First-principles data

NbMnCo in Imma was studied in DFT (r2SCAN), where its maximum local moment m_max equals 2.74 μB, its Js equals 0.00 T, its magnitude of the spin polarization at the Fermi level equals 0.00 % and its energetic preference for ferromagnetism over the lowest-lying alternative ordering equals -4 meV per magnetic atom.

trigonal EuTiCr3As5 in P3m1, trigonal was studied in DFT (r2SCAN), where its formation energy equals -0.7 eV atom⁻¹.